La3Co2Si4 [C2/m]
functional: DFT (r2SCAN)
5d-projected electron count per La site in the occupied bands: 2.3
mean energy of the filled lanthanum 5d states measured from the Fermi level: -2.45 eV
4f-projected electron count per La site in the occupied bands: 0.2
mean energy of the filled lanthanum 4f states measured from the Fermi level: -1.66 eV
3d-projected electron count per Co site in the occupied bands: 7.9
mean energy of the filled cobalt 3d states measured from the Fermi level: -1.97 eV

CaTmAgTe3 [P21/m]
functional: r2SCAN+rVV10
hole mass along the b-axis: 0.18 m_e
effective mass of holes normal to the (100) plane: 1.1 m_e
mh* (∥ c): 2.3 m_e